Computed values

compound, symmetry, system, functional, remark, result
Al(CH₂CHCH₂)(C₂H₅) on the Al/Co-terminated (110) surface of CoAl, -, -, rev-vdW-DF2, -, net Bader charge of the adsorbate 0.37 e; work function change upon adsorption at one adsorbate per 0.91 nm² -0.76 eV; largest harmonic frequency of the adsorbed species 3048 cm-1
Ru (ruthenium), "P6₃/mmc, #194", Ni on Ru's site at the top of the slip by 1/3[-12-10] on (10-10), PBEsol on r2SCAN geometries, not checked against measurements; the reference site may not be converged, "E_seg at the site nearest the fault plane, negative for binding -0.087 eV; segregation energy at the lowest-energy site near the fault (negative = bound) -0.231 eV"
clean RuAl(110) surface, -, "reacted CF3 (split into CF (on Ru) and 2 × F (on Al and Ru)), adsorbed at an areal density of 1.00/nm²", r2SCAN on r2SCAN+rVV10 geometries, other products may be lower, work function (WF) of the surface with the adsorbed species 4.77 eV
amorphous Si₃N₄ surface with 4.3 NH₂ nm⁻² and 4.3 NH nm⁻², -, "reaction C2H2N3* + H* → triazole at a full inhibitor layer of 1,2,4-triazole (bound by triazole + NH2* → C2H2N3* + NH3; 3.4 per nm²), surface cell area 1.16 nm²", transition-state theory on HSE06-D3(BJ)//r2SCAN+rVV10, r2SCAN+rVV10 missed its lab check on layers' densities and losses; a higher saddle may lie on the way; its edge-sharing tetrahedra may be unusually reactive; one patch of a glass that a learned potential made; the slab has a lower form, Arrhenius parameter Ea for the forward rate constant at 250 °C 1.71 eV; lg(k_forward/s⁻¹) at 250 °C -3.9
pristine α-Al₂O₃(0001), -, "surface O atom (bonded to 3 Al, and to Zn of the adsorbate; 0.2 Å below the adsorbate-free surface's top heavy atom) beside intact adsorbed ZnEt2, adsorbed at an areal density of 0.73/nm²", r2SCAN ΔSCF on r2SCAN+rVV10 geometries, "its lab check passed, but had no case like this; at best metastable, as a reacted form is lower", "binding energy Eb of the oxygen 1s level with respect to the vacuum level of the surface without adsorbates (calibrated to one measured line) 535.91 eV; O 1s relative binding energy (substrate line set to zero) 0.57 eV; O 1s core-level shift excluding final-state screening, relative to the same line of the substrate 0.44 eV; final-state (screening) contribution to the O 1s binding energy shift from the substrate line 0.13 eV"
"aqueous conversion of [As(HPO4)(OH)4]⁻ (trigonal bipyramidal, singlet, ligand bound by 1 phosphoryl O, protonated at phosphoryl O) to [AsO(HPO4)(OH)2]⁻ (tetrahedral, singlet, ligand bound by 1 phosphoryl O, protonated at phosphoryl O)", -, "balanced by liquid water; ligand, in any protonation state: phosphate", PBE0-D3(BJ)/SMD//B3LYP-D4 with no outer waters, not checked against measurements, standard free energy change ΔG° at 25 °C -5.3 kJ/mol
Y3Ag3Ga8, Immm, "r2SCAN structure, axes a < b < c", hybrid DFT (HSE06), -, Fermi velocity averaged over the Fermi surface 6.89 ×10⁵ m/s
"cobalt cluster containing 5 atoms, supported on silver(111)", -, no reaction with the surface, r2SCAN+rVV10, this method missed its lab check, energy of the heaped or upright form less the flat-lying form -0.04 eV
CoSi (cobalt monosilicide), "P2₁3, #198", stoichiometric compound, r2SCAN + transition-state theory with r2SCAN vibrations, this method missed its lab check on diffusion in compounds; a lower path may exist, Arrhenius activation energy of the Si net-transport diffusion coefficient (not the tracer one) at 300 °C 2.46 eV; activation volume for net-transport (non-tracer) diffusion of Si 1.45 atomic volumes
reaction vtms* → Si(CH3)3* + CH2CH* on Al-terminated θ-CuAl2(001), -, "vtms: vinyltrimethylsilane, SiC5H12", harmonic transition-state theory on rev-vdW-DF2, this method missed its lab check on barriers, "log₁₀ of the forward rate constant kf (s⁻¹) at 200 °C 0.1; log₁₀ of the forward rate constant kf (s⁻¹) at 300 °C 2.2; log₁₀ of the forward rate constant kf (s⁻¹) at 400 °C 3.7; log10 of the reverse rate constant in s⁻¹ at 300 °C, per site at unit coverages 1.4; common logarithm of the reaction probability per molecule striking the surface from the gas at 300 °C -3.2"
production of OAc⁻ plus Rh(OAc)₂ by dissociative attachment of a free electron to vapor-phase Rh(OAc)₃, -, -, r2SCAN-D4//ωB97X-D3(BJ), not checked against measurements, thermochemical threshold at 0 K 0.19 eV
"(In + Ta)-doped rutile TiO₂ (8-f.u. cell, Ti sites substituted with 1 In and 1 Ta)", -, "lowest-energy arrangement identified, zero stress, space group Cm (No. 8), axes of the ideal rutile cell with a ≤ b", DFT (LDA), not checked against measurements; functionals give different space groups, "unit-cell edge length a 4.618 Å; cell parameter along the b axis 4.618 Å; cell length c 2.977 Å; V per formula unit 31.75 Å^3; max(abs(α − 90°), abs(β − 90°), abs(γ − 90°)) 0.4 °"
"hydroxylated (-111) surface of monoclinic HfO₂ with terminal and bridging OH coverages of 2.3 and 2.3 nm⁻², respectively", -, "HfCl4 adsorbed, 1.31 nm² surface unit cell, gas-phase pressure of 10 Pa", transition-state theory on HSE06-D3(BJ)//r2SCAN+rVV10, not checked against measurements, "log10 θeq of the intact molecule at 250 °C, neglecting reactions 0.0"
gas-phase reaction Sb(NMe2)3 + HF → SbF(NMe2)2 + HNMe2, -, -, PBE0-D3(BJ), -, transition-state imaginary wavenumber (magnitude) 275 cm-1; breaking F-H bond length in the transition state 1.200 Å; breaking Sb-N bond length in the transition state 2.174 Å; d(N-H) of the forming bond in the transition state 1.206 Å; d(Sb-F) of the forming bond in the transition state 2.708 Å
clean TiN(100) surface, -, "reaction Ru(chd)(CO)3 → Ru(chd)(CO)2* + CO* (Ru(chd)(CO)3 = tricarbonyl(1,3-cyclohexadiene)ruthenium) at a full inhibitor layer of butanethiol (bound by BuSH → C4H9S* + ½ H2; 5.6 per nm²), 1.78 nm² surface unit cell, gas-phase pressure of 10 Pa", transition-state theory on optB88-vdW//r2SCAN+rVV10, "not checked against measurements; from a constrained structure, not a true saddle; its electronic state is in doubt; the reference layer relaxed to a lower form; with estimated vibrations", "log10 k_fwd (k_fwd in s⁻¹, adsorbed reactant) at 250 °C -54.2"
"silicon (100) surface, 2×1 dimer reconstruction, with one hydrogen atom on each dimer atom", -, "reaction [C4H9O3P]H* + MoO2Cl2 → [C4H9O3P]MoO2Cl* + HCl at a full inhibitor layer of butylphosphonic acid (bound by BuPO3H2 + H* → PC4H10O3* + H2; 5.1 per nm²), 1.18 nm² surface unit cell, gas-phase pressure of 10 Pa", transition-state theory on HSE06-D3(BJ)//r2SCAN+rVV10, "not checked against measurements; a chelated product may be lower; from a constrained structure, not a true saddle; the products lie above the transition state; with estimated vibrations", "common logarithm of the net per-site reaction rate in s⁻¹ at 250 °C, competition from other reactions ignored -12.9; common logarithm of the net per-site reaction rate in s⁻¹ at 400 °C, competition from other reactions ignored -9.7; common logarithm of the net per-site reaction rate in s⁻¹ at 550 °C, competition from other reactions ignored -7.7"
near-interface Si vacancy at SiO₂ on Si(001) (model 3), -, "8.8 Å into the Si from interface 2, at a site bonded to 4 Si", hybrid DFT (HSE06), one site in one model; a nearby site is lower; a lower state of another sort isn't counted; the defect moves or rebonds away from this site; the carrier is trapped on other atoms nearby; this method missed its lab check; includes rebonding, "vertical (Franck–Condon) transition level from charge state -1 to -2, above EV of Si 1.33 eV; reorganisation energy released in charge state -2 after vertical charge transition from -1 0.26 eV; vertical (Franck–Condon) transition level from charge state -2 to -1, above EV of Si 0.83 eV; reorganisation energy released in charge state -1 after vertical charge transition from -2 0.24 eV; mass-weighted distortion ΔQ (-1/-2) 2.9 amu^½ Å"
transition state (TS) of Al(CH₃)₃(g) + SiH(NH₂)₃(g) → AlH(CH₃)₂(g) + Si(CH₃)(NH₂)₃(g), -, singlet path; second reactant: a molecular model of a hydride on nitride; surface modeled: silicon nitride, ωB97X-D3(BJ), "another of the model's groups binds in the highest saddle, which may lie too low", length of the breaking Al–C bond 2.44 Å; bond order (Mayer) of the Al–C bond undergoing cleavage 0.24; length of the breaking Si–H bond 1.62 Å; bond order (Mayer) of the Si–H bond undergoing cleavage 0.67; interatomic distance R(Al-H) of the incipient bond 2.14 Å; MBO of the forming Al–H bond 0.24
"Rh(acac)(CO) + SiH₄ → RhH(SiH₃)(acac)(CO) (oxidative addition, gas phase)", -, acac: acetylacetonate, ωB97X-D3(BJ), the bond is only partly broken in the product, reaction entropy change ΔS at 298 K and a pressure of 1 bar -141.5 J/(mol K); ΔZPE of reaction 8.6 kJ/mol
reaction SiCl2OCH(CH2N(CH3)2)(CH3)* → SiClOCH(CH2N(CH3)2)(CH3)* + Cl* on Ni/Si-terminated NiSi(010) (axes b < a < c), -, -, harmonic transition-state theory on RPBE//rev-vdW-DF2, the surface itself rearranges, "log₁₀ of the forward rate constant kf (s⁻¹) at 200 °C 8.1; log₁₀ of the forward rate constant kf (s⁻¹) at 300 °C 9.0; log₁₀ of the forward rate constant kf (s⁻¹) at 400 °C 9.7; log10 of the reverse rate constant in s⁻¹ at 300 °C, per site at unit coverages 10.0"
GeH4 adsorbed on bare Co(0001), -, "coverage 1.19 per nm², reacted: split into GeH (on Co) and 3 × H (on Co), 3 Ge-H bonds opened", r2SCAN+rVV10, -, "q_Bader(adsorbate), summed over its original atoms -0.92 e; work function change upon adsorption -0.50 eV; absolute net spin population of the adsorbate from Hirshfeld analysis 0.21 Bohr magnetons"
wurtzite AlN with 16.7% Mg and 16.7% Zr on the cation sublattice, -, "(0001) film, in-plane biaxial strain 0%, a single quasi-random Al₃₂Mg₈Zr₈N₄₈ configuration", DFT (r2SCAN), not checked against measurements, "ε⊥^S (static, E ⊥ c) 9.47; c-axis static dielectric constant, strain-clamped 12.78"
YHCl⁻ formation by electron attachment to gas-phase YHCl₂ with loss of a neutral chlorine atom, -, -, ωB97M-V//ωB97X-D3(BJ), not checked against measurements, thermochemical threshold at 0 K 4.26 eV
O DB (two Al backbonds) + H near the a-Al₂O₃/ML-MoS₂ interface, -, at a depth of 2.1 Å in amorphous Al₂O₃ from interface 2, HSE06+D3(BJ), one site in one model; a lower structure may be missing; not checked against measurements, passivation reaction energy (negative if exothermic) exchanging atoms with H2 molecules (Fermi level at mid-gap of monolayer MoS2) -2.42 eV
amorphous InGaZnO₄ quenched at 3 K/ps, -, "Ga atom (bonded to 5 O at 1.86 to 2.04 Å), quenched, defect-free, sample ID 7", HSE06 on r2SCAN geometries, such values missed their lab check; a learned potential made the glass, ⁷¹Ga quadrupole coupling C_Q (eQV_zz/h) -13.7 MHz
the gas-phase reaction AlF3(NHMe2) → AlF3 + HNMe2, -, -, ωB97M(2)//PBE0-D3(BJ), this method missed its lab check, enthalpy of bond dissociation at 298 K 188.0 kJ/mol
amorphous In-Ga-Zn oxide (In:Ga:Zn = 1:3:2), -, "Zn atom (bonded to 4 O; 3.25 Å from the defect) at interstitial H (charge -1; as a hydroxyl; nearest metals Ga at 2.3 Å, Zn at 2.6 Å, Ga at 2.7 Å, Zn at 2.9 Å and Zn at 3.3 Å)", DFT (r2SCAN), "not checked against measurements; a learned potential made the glass; metals trap two of the electrons, and in HSE06 such forms are almost never as stable as charge +1; without the cell's charged background, about 0.2 eV higher per unit of positive charge; with the core hole its sign may differ", initial-state Zn 1s core-level shift (CLS) from the mean Zn binding energy in the defect-free film 0.16 eV; initial-state ΔBE(Zn 1s) vs. the same atom without the defect -0.07 eV
ZrSiO₄ (zirconium silicate), "I4₁/amd, #141", "oxygen-site vacancy, charge -1, spin 1/2, about Cs symmetry, nucleus: O with 1 Si at 1.63 Å and 2 Zr at 2.14 to 2.26 Å, 3.98 Å from the atom with the most spin, mean of 2 alike", r2SCAN on HSE06 geometries, in a test radical the isotropic part was over 25% off the all-electron value, isotropic hyperfine interaction with the oxygen-17 nucleus -9.41 MHz; anisotropic ¹⁷O hyperfine coupling constant b (A∥ = a + 2b) -0.94 MHz
pair of neutral V atoms in vacuum, -, "lowest state found, E(AB) − E(A) − E(B)", scalar-relativistic Hartree-Fock, not checked against measurements, interatomic potential at 0.2 Å 9965.3 eV; interatomic potential at 0.25 Å 6190.5 eV; interatomic potential at 0.3 Å 3985.1 eV; interatomic potential at 0.35 Å 2663.7 eV; interatomic potential at 0.4 Å 1856.3 eV; interatomic potential at 0.45 Å 1345.8 eV
clean (110) surface of molybdenum, -, "reaction Mo(MeCp)(CO)2(NO) → O* + C8H7MoNO2* (Mo(MeCp)(CO)2(NO) = dicarbonyl(methylcyclopentadienyl)(nitrosyl)molybdenum) at a full inhibitor layer of (dimethylamino)trimethylsilane (bound by SiMe3(NMe2) → SiC5H14N* + ½ H2; 2.0 per nm²), less one molecule per cell,, surface cell area 1.54 nm²", rev-vdW-DF2//r2SCAN+rVV10, not checked against measurements; an unconfirmed saddle, "TS energy relative to separated reactants -6.18 eV; activation energy from the adsorbed state 0.04 eV; shift of the transition-state energy by the inhibitor, inhibited less uninhibited surface, each at its best site -0.04 eV"
the gas-phase dissociative electron attachment e⁻ + GeH2(OMe)2 → GeH2(OMe)⁻ + OCH3, -, -, PBE0-D3(BJ)//ωB97X-D3(BJ), not checked against measurements, thermochemical threshold at 0 K 1.89 eV
Si-Si bond cleavage in SiH₂F-SiH₃ (a cluster model of silicon) by HF in aqueous solution, -, "explicit solvation by 3 further H2O, 1 mol dm⁻³ etchant, by an associative mechanism", ωB97M-V/SMD//B3LYP-D4, this method missed its lab check, "Gibbs free energy of association of the separated reactants into the reactant complex at 25 °C 24.4 kJ/mol; free energy of the Si–F bond-forming transition state TS1 relative to the isolated reactants at 25 °C 29.0 kJ/mol; ΔGIM relative to the sum of the isolated reactants (adduct intermediate, T = 25 °C) 28.6 kJ/mol; TS2 free energy referenced to the infinitely separated reactants (Si–Si bond rupture and H transfer, 25 °C) 83.7 kJ/mol; Gibbs free energy change from the separated reactants to the product complex at 25 °C -103.2 kJ/mol"